| compound | symmetry | functional | remark | bulk over shear modulus | longitudinal sound speed [km/s] | transverse sound speed [km/s] | mean sound speed [km/s] | Debye temperature [K] | minimum lattice thermal conductivity [W/(m K)] |
|---|---|---|---|---|---|---|---|---|---|
| AgCuFeO4 | C2/m | r2SCAN+U | - | 4.62 | 4.98 | 2.04 | 2.31 | 303 | 0.98 |
| CeCdAsO | P4/nmm | r2SCAN | - | 1.89 | 4.04 | 2.25 | 2.51 | 274 | 0.64 |
| YRhSbO | P4/nmm | r2SCAN | metallic, and in good metals electrons carry most of the heat | 2.56 | 4.38 | 2.22 | 2.49 | 281 | 0.71 |
| ErCoC | P42/mmc | r2SCAN | metallic, and in good metals electrons carry most of the heat | 2.04 | 5.13 | 2.80 | 3.12 | 379 | 0.99 |
| TiTaS4 | C2/m | r2SCAN+rVV10 | metallic, and in good metals electrons carry most of the heat | 1.37 | 4.21 | 2.56 | 2.83 | 314 | 0.72 |
| FeCu3Zn4 | P4/mmm | r2SCAN | metallic, and in good metals electrons carry most of the heat | 2.83 | 4.83 | 2.37 | 2.66 | 341 | 0.99 |
| ordered Ba$_{0.75}$Sr$_{0.25}$Al$_{2}$ | R3m | r2SCAN | metallic, and in good metals electrons carry most of the heat | 1.31 | 4.83 | 2.97 | 3.28 | 333 | 0.70 |
| Hf$_{2}$AgAu | P4mm | r2SCAN | metallic, and in good metals electrons carry most of the heat | 2.28 | 3.95 | 2.08 | 2.32 | 258 | 0.63 |
| nitrosyl fluoride | P2$_{1}$2$_{1}$2$_{1}$ | r2SCAN+rVV10 | - | 1.69 | 3.13 | 1.80 | 2.00 | 251 | 0.66 |
| Mg3RhGa3 | C2/m | r2SCAN | metallic, and in good metals electrons carry most of the heat | 2.51 | 4.33 | 2.21 | 2.47 | 280 | 0.70 |
| Ba2NdCu3O6 | P4/mmm | r2SCAN | - | 2.25 | 5.04 | 2.66 | 2.98 | 359 | 0.95 |
| Gd$_{4}$GeO$_{8}$ | Pnma | r2SCAN | - | 2.43 | 5.01 | 2.58 | 2.89 | 356 | 0.97 |
| UAsP | P4/nmm | r2SCAN | metallic, and in good metals electrons carry most of the heat | 1.39 | 4.35 | 2.64 | 2.92 | 317 | 0.71 |
| ZnGa$_{2}$TeO$_{6}$ | C2/c | r2SCAN | - | 2.36 | 5.41 | 2.81 | 3.15 | 409 | 1.2 |
| Ca$_{2}$IrP$_{2}$ | C2/m | r2SCAN | metallic, and in good metals electrons carry most of the heat | 1.93 | 5.03 | 2.79 | 3.11 | 336 | 0.78 |
| RuPdAl2 | P4/mmm | r2SCAN | metallic, and in good metals electrons carry most of the heat | 1.85 | 6.49 | 3.64 | 4.05 | 505 | 1.3 |
| Na$_{4}$Al$_{3}$Ge$_{3}$O$_{12}$Cl sodalite | - | r2SCAN | - | 2.24 | 5.68 | 3.00 | 3.36 | 397 | 1.0 |
| InZr$_{2}$(PO$_{4}$)$_{3}$ | R$\bar{3}$c | r2SCAN | - | 2.52 | 7.30 | 3.72 | 4.16 | 504 | 1.4 |
| KBaFeO3 | Cmce | r2SCAN+U | - | 2.49 | 4.55 | 2.32 | 2.60 | 296 | 0.75 |
| ScTiCoRu | F$\bar{4}$3m | r2SCAN | metallic, and in good metals electrons carry most of the heat | 2.07 | 6.05 | 3.28 | 3.66 | 444 | 1.2 |
| Zr$_{2}$RuRh | P4/mmm | r2SCAN | metallic, and in good metals electrons carry most of the heat | 3.76 | 5.18 | 2.30 | 2.59 | 298 | 0.81 |
| Sr$_{3}$In$_{2}$ | C2/c | r2SCAN | metallic, and in good metals electrons carry most of the heat | 1.95 | 3.15 | 1.74 | 1.94 | 173 | 0.33 |
| La$_{4}$AgAu$_{3}$ | Pm | r2SCAN | metallic, and in good metals electrons carry most of the heat | 3.84 | 3.09 | 1.36 | 1.54 | 151 | 0.35 |
| PrAuSb$_{2}$ | P4/nmm | r2SCAN+rVV10 | metallic, and in good metals electrons carry most of the heat | 2.31 | 3.59 | 1.88 | 2.10 | 213 | 0.47 |
| La$_{2}$Ni$_{4}$AlSi$_{3}$ | P$\bar{4}$m2 | r2SCAN | metallic, and in good metals electrons carry most of the heat | 2.33 | 5.57 | 2.91 | 3.26 | 382 | 0.98 |
| Sc$_{6}$GeC$_{2}$S$_{3}$ | C2/m | r2SCAN | metallic, and in good metals electrons carry most of the heat | 1.43 | 7.41 | 4.46 | 4.93 | 574 | 1.4 |
| GaTeS$_{3}$ | P2$_{1}$/c | r2SCAN+rVV10 | - | 1.54 | 3.27 | 1.93 | 2.13 | 217 | 0.46 |
| Zr$_{6}$FeAu$_{2}$ | P$\bar{6}$2m | r2SCAN | metallic, and in good metals electrons carry most of the heat | 3.74 | 4.09 | 1.82 | 2.05 | 224 | 0.58 |
| Sr$_{2}$Pd$_{2}$Cu | Immm | r2SCAN | metallic, and in good metals electrons carry most of the heat | 2.35 | 3.81 | 1.99 | 2.22 | 232 | 0.53 |
| Sc$_{3}$Rh$_{4}$Si$_{4}$ | Immm | r2SCAN | metallic, and in good metals electrons carry most of the heat | 2.15 | 6.58 | 3.52 | 3.93 | 469 | 1.2 |
| ScFe$_{2}$B$_{2}$C | I4/mmm | r2SCAN | metallic, and in good metals electrons carry most of the heat | 2.12 | 7.57 | 4.07 | 4.55 | 621 | 1.8 |
| Ir2InB | Imm2 | r2SCAN | metallic, and in good metals electrons carry most of the heat | 2.57 | 4.78 | 2.42 | 2.71 | 334 | 0.91 |